Computed values

Crystal, Symmetry, System, Method, Remark, Result, observed
iron rhodium, -, "(110)-oriented film, ~10 Å thick, outermost Fe replaced by Mn", PBEsol, -, density of states within about 0.2 eV of the Fermi level 1.022 states/eV per atom; spin polarisation near the Fermi level -23.44 %; largest spin moment on one atom 3.733 μB, -
(101̄1) Ti₃O₂ surface, R3̄c, 6.3 Å thick film, PBE, -, density of states within about 0.2 eV of the Fermi level 0.723 states/eV per atom, -
PbO-type iron monotelluride, -, -, rev-vdW-DF2, -, density of states within about 0.2 eV of the Fermi level 0.711 states/eV per atom; mean Fermi velocity 2.895 10⁵ m/s; spin polarisation near the Fermi level 14.44 %; largest spin moment on one atom 1.972 μB, "ordered moment 2.3 μB (for Fe, approximate)"
(110) Cu₂CoTi surface, Pmmm, 4.3 Å thick film, LDA, doubtful, density of states within about 0.2 eV of the Fermi level 1.152 states/eV per atom; largest spin moment on one atom 0.632 μB, -
(101̄0) V₃CN₂ surface, P3̄m1, 7.6 Å thick film, PBE, -, density of states within about 0.2 eV of the Fermi level 0.666 states/eV per atom, -
Cu2Sb-type MnAlGe, P4/nmm, "(001) surface, 17.5 Å film", r2SCAN, -, density of states within about 0.2 eV of the Fermi level 0.469 states/eV per atom; spin polarisation near the Fermi level -4.31 %; largest spin moment on one atom 3.081 μB, -
(100) theta-CuAl₂ surface, -, 9.0 Å thick film, PBEsol+D3(BJ), doubtful, density of states within about 0.2 eV of the Fermi level 0.376 states/eV per atom, -
silicon dioxide, -, "(110)-oriented film, ~9 Å thick, outermost O replaced by Se", RPBE, doubtful, density of states within about 0.2 eV of the Fermi level 0.133 states/eV per atom, -